Computed values

BLYP gives the point defect Ni_Pd in titanium palladium antimonide Ti6PdSb [No. 200] (1 in 4) an average DOS within approximately ±0.4 eV of the Fermi level of 1.202 states/eV per atom. MS-PBEl gives Ni5Cu7 intermetallic [No. 156] an average DOS within approximately ±0.4 eV of the Fermi level of 0.640 states/eV per atom, a spin polarisation of the electronic states near the Fermi level of -42.76 % and a largest single-site spin moment (m_max) of 0.811 Bohr magnetons. SCAN+rVV10 gives the neutral point defect La_i in magnesium lanthanum germanide MgLa2Ge2 [No. 127] (30-atom cell, from the pure elements) (remark: doubtful: it includes the strain energy of another functional's geometry) an E_form of 2.50 eV. PBEsol+DMFT predicts that SnNi2S3 [P-3m1] has a highest long-lived on-site d-electron moment in the paramagnetic (PM) phase of 0.487 Bohr magnetons, a highest instantaneous on-site magnetic moment of the d electrons of 1.152 Bohr magnetons and a quasiparticle mass renormalisation of 1.494. LDA predicts that the neutral point defect v_O (site 1 of 2) in strontium yttrium oxide SrYO [No. 2] (36-atom cell) has an average DOS within approximately ±0.4 eV of the Fermi level of 0.806 states/eV per atom. GGA-PBEsol predicts that the niobium boride NbB4 [No. 12] has a K0 of 255 GPa. HSE06 predicts that the (100) surface of Y2VAsO8 [I-4m2] (10.6 Å film) has an ionization energy of 8.49 eV. r²SCAN+D3(BJ) predicts that the neutral point defect Sb_S in SbSBr [No. 12] (36-atom cell) has an average outward breathing displacement of the defect's nearest neighbours of 0.026 Å and a maximum host-atom displacement of 0.218 Å. HSE06 predicts that the point defect Y_Sr in Sr2Zn4AlSn3 intermetallic [No. 115] (1 in 8) has an average DOS within approximately ±0.4 eV of the Fermi level of 0.188 states/eV per atom. mBEEF predicts that V2MoMn intermetallic [No. 51] (remark: doubtful: it includes the strain energy of another functional's geometry) has a formation enthalpy of -0.11 eV per atom. HSE06 predicts that the lanthanum aluminum gallium oxide La4Al3GaO12 [No. 2] has a highest Γ-point phonon frequency of the simulation cell of 762.8 cm-1. GGA-PBEsol predicts that Ni substituting for Cu in AgCuIn4 [Cccm] (1 in 6) has a ΔE_sub of -0.33 eV. r²SCAN predicts that a (11-20) slab of potassium magnesium cadmium arsenide KMg2Cd2As3 [No. 166] (6.6 Å film) has an EA of 3.58 eV. GGA-PBEsol gives a (110) slab of SrMgLaIn intermetallic [No. 99] (11.1 Å film) an average DOS within approximately ±0.2 eV of the Fermi level of 1.012 states/eV per atom. r²SCAN+SOC predicts that a vanadium atom occupying a titanium lattice site in TiRh4Zn2Al intermetallic [No. 123] (1 in 4) has an average DOS within approximately ±0.4 eV of the Fermi level of 0.242 states/eV per atom. r²SCAN+rVV10 gives the (11-20) surface of SrCaNiZn [R3m] (4.2 Å film) an average DOS within approximately ±0.2 eV of the Fermi level of 0.423 states/eV per atom. GGA-PBEsol gives a (100) slab of yttrium gold selenide Y5AuSe4 [No. 87] (13.6 Å film) a work function φ of 2.91 eV. LDA predicts that YCoIn5 intermetallic [No. 123] has an average DOS within approximately ±0.4 eV of the Fermi level of 0.430 states/eV per atom. r²SCAN gives the point defect Pb_Zr (site 1 of 2) in hafnium zirconium tantalum nitride Hf3Zr4TaN8 [No. 166] (1 in 8) a ΔE_sub of 6.32 eV. r²SCAN+rVV10 predicts that the point defect Cr_Mn (next to 4 Al and 8 Mn) in Mn2FeAl intermetallic [No. 99] (1 in 16) (remark: doubtful: it includes the strain energy of another functional's geometry) has a ΔE_sub of -0.06 eV. OFR2 gives the neutral point defect Al_Nb in Ta2NbAl9 intermetallic [No. 139] (48-atom cell, from the pure elements) (remark: doubtful: it includes the strain energy of another functional's geometry) an E_form of 3.26 eV. r²SCAN gives HfZr2Zn3 intermetallic [No. 123] a theoretical VBM–CBM gap of 0.00 eV. GGA-PBEsol gives the yttrium palladium zinc germanide Y3PdZn3Ge2 [No. 157] an average DOS within approximately ±0.4 eV of the Fermi level of 0.408 states/eV per atom. rMS-RPBEl predicts that the (101) surface of Zr2BiO2 [I4/mmm] (10.6 Å film) (remark: doubtful: it includes the strain energy of another functional's geometry) has a surface energy per unit area of 1.11 J/m^2. HSE06 gives the point defect P_As (site 2 of 3) in calcium titanium nickel arsenide Ca2TiNi3As4 [No. 21] (1 in 12) a ΔE_sub of -0.33 eV. r²SCAN predicts that the neutral point defect Va_V (site 1 of 3) in V10Si6C [No. 162] (34-atom cell) has an average outward breathing displacement of the defect's nearest neighbours of -0.086 Å and a maximum host-atom displacement of 0.105 Å. r²SCAN+rVV10 gives a neutral Ga-on-Mn antisite in Mg2MnGaN4 [Pmn21] (32-atom cell) a theoretical largest eigenvalue gap in the neighborhood of the Fermi level of 0.509 eV and a theoretical HOMO-LUMO energy gap ΔEHL of 0.000 eV. AM05 predicts that a (0001) slab of V2Mo2Al3 intermetallic [No. 166] (18.4 Å film) has an average DOS within approximately ±0.2 eV of the Fermi level of 0.786 states/eV per atom. r²SCAN+SOC predicts that the neutral point defect Va_V in vanadium tantalum niobium carbide VTa2NbC4 [No. 160] (32-atom cell, from the pure elements) (remark: doubtful: it includes the strain energy of another functional's geometry) has an E_form of 4.53 eV. GGA-PBEsol predicts that the neutral point defect v_Mn (14-fold site) in TiMn12 intermetallic [No. 12] (26-atom cell) has a maximum host-atom displacement of 0.088 Å. r²SCAN+D3(BJ) predicts that a 2D sheet of In2Ga4Te5Se [No. 8] (2 layers) has a conduction-band effective mass of 0.28 m_0. HSE06 predicts that a (100) slab of strontium calcium silicide SrCaSi4 [No. 119] (4.3 Å film) has an average DOS within approximately ±0.2 eV of the Fermi level of 0.492 states/eV per atom.